Calculated properties

At the r2SCAN meta-GGA level, Y15RuO24 (R-3) shows a length of lattice vector a of 14.89 Å and a length of lattice vector c of 9.156 Å.
According to r2SCAN meta-GGA, Si_P in In2GaPAs2 (No. 1) (1 in 6) has a length of lattice vector a of 5.881 Å, a unit-cell parameter b of 7.244 Å, a length of lattice vector c of 8.344 Å, a mean distance between the dopant and its 4 nearest neighbours of 2.516 Å and a ΔV/V (per-atom volumes) of 0.420 %.
According to r2SCAN meta-GGA, K_Ba (14-fold site) in Ba4SrInAl5 (No. 187) (1 in 12) has a length of lattice vector a of 6.089 Å, a length of lattice vector c of 11.04 Å, a mean distance between the dopant and its 14 nearest neighbours of 3.631 Å and a ΔV/V (per-atom volumes) of 0.016 %.
At the HSE06+D3 level, N substituting for O (1-fold site) in SeO2 (P212121) (1 in 16) shows a length of lattice vector a of 4.324 Å, a unit-cell parameter b of 5.099 Å, a length of lattice vector c of 8.122 Å, a mean dopant–nearest-neighbour distance of 1.785 Å and a ΔV/V (per-atom volumes) of -1.486 %.
At the r2SCAN meta-GGA level, Al_Zn (4-fold site) in Ba3Zn4Si4 (No. 12) (1 in 12) shows a length of lattice vector a of 6.485 Å, a unit-cell parameter b of 25.07 Å, a length of lattice vector c of 4.379 Å, a mean distance between the dopant and its 4 nearest neighbours of 2.624 Å and a ΔV/V (per-atom volumes) of 0.154 %.
At the r2SCAN meta-GGA level, P_O (next to 1 Mo, 1 Ti and 1 V) in V2TiMoO8 (No. 71) (1 in 24) shows a length of lattice vector a of 5.948 Å, a unit-cell parameter b of 6.426 Å, a length of lattice vector c of 6.848 Å, a mean distance between the dopant and its 3 nearest neighbours of 2.255 Å and a ΔV/V (per-atom volumes) of 5.365 %.
According to r2SCAN meta-GGA, Sn_Sb (site 1 of 2) in ordered GaP0.25As0.5Sb0.25 (No. 156) (1 in 6) has a length of lattice vector a of 4.026 Å, a length of lattice vector c of 26.80 Å, a mean distance between the dopant and its 4 nearest neighbours of 2.561 Å and a ΔV/V (per-atom volumes) of -0.226 %.
At the r2SCAN meta-GGA level, Ru_Rh (11-fold site) in ScRh6P4 (No. 174) (1 in 18) (remark: doubtful: the cells may differ in a second way, such as a distortion that only some of them made, so their differences needn't come from the stated change) shows a length of lattice vector a of 6.930 Å, a length of lattice vector c of 3.692 Å, a mean distance between the dopant and its 11 nearest neighbours of 2.676 Å and a ΔV/V (per-atom volumes) of -0.127 %.
According to r2SCAN meta-GGA, thortveitite-type Zn2V2O7 has a length of lattice vector a of 6.481 Å, a unit-cell parameter b of 8.504 Å, a length of lattice vector c of 4.988 Å, a calculated density of 4.298 g/cm³, an average nearest-neighbour interatomic distance of 1.769 Å and a mean nearest-neighbour (NN) distance of zinc for a coordination number of 6 of 2.120 Å.
According to r2SCAN meta-GGA, As_S (site 5 of 5) in ordered Mg0.125Zn0.875S0.625Se0.375 (No. 156) (1 in 15) has a length of lattice vector a of 3.902 Å, a length of lattice vector c of 25.77 Å, a mean distance between the dopant and its 4 nearest neighbours of 2.453 Å and a ΔV/V (per-atom volumes) of 0.609 %.
At the r2SCAN meta-GGA level, HfAg3 (P4/nmm) shows a length of lattice vector a of 3.219 Å and a length of lattice vector c of 14.30 Å.
According to r2SCAN meta-GGA, MgCdHg2Se4 (I-42m) has a length of lattice vector a of 6.127 Å and a length of lattice vector c of 12.15 Å.